Within PBEsol Born-Oppenheimer dynamics, Zn knocked out of GaP at −2% strain is found to have a displacement energy Ed of 6.48 eV.

knock-on displacement of Hg in GaP at a strain of +1.5% was studied in VASP (LDA), where its displacement energy Ed equals 9.54 eV, its e-beam energy at the onset of atomic displacement equals 563 keV, its EFP equals 4.95 eV and its defect-pair relaxation volume V_rel equals -1.28 Å^3.

knock-on displacement of In in GaP at a strain of +1% was studied in VASP (LDA), where its displacement energy Ed equals 12.2 eV, its EFP equals 5.84 eV, its activation energy for return equals 0.296 eV and its defect-pair relaxation volume V_rel equals -1.79 Å^3.

knock-on displacement of Ge in SiC at a strain of +2.5% was studied in VASP (LDA), where its displacement energy Ed equals 25.2 eV, its e-beam energy at the onset of atomic displacement equals 544 keV, its EFP equals 14.8 eV and its activation energy for return equals 0.386 eV.